r2SCAN predicts that the V_Al–F_O complex in alpha-aluminum(III) oxide (space group R-3c, rhombohedral) (charge -2, atom: Al with 5 O at 1.84 to 1.93 Å and 1 F at 2.09 Å, 2.1 Å from the defect) has a ground-state Bader charge of Al of 2.51 e and a shift in the QTAIM atomic charge of Al from its value in the defect-free crystal of 0.00 e.